Calculations on CrCa2F6 [P21/c] with r2SCAN+U yield a gap slope with pressure of -36.2 meV/GPa, a calculated gap slope with log volume of 1.34 eV, a calculated least direct gap slope with log volume of 1.22 eV, a log moment slope with log volume of 0.02 and a hydrostatic bulk modulus of 37.1 GPa.